DFT results

Ag$_2$NiAu (P4/mmm)
functional: DFT-r2SCAN
volume: 15.5 Å³ per atom

CuAlTiSe$_4$ (I$\bar{4}$)
functional: DFT-r2SCAN
median energy of the optical transitions: 3.224 eV